## Mn-Zn-Ga compound Mn5ZnGa4 (space group P4/mmm), (103) face
DFT-r2SCAN results
surface energy σ: 1.4 J/m2

## lithium magnesium platinum germanide (LiMgPtGe) (space group F-43m)
DFT-r2SCAN results
heat of formation: -0.6 eV atom⁻¹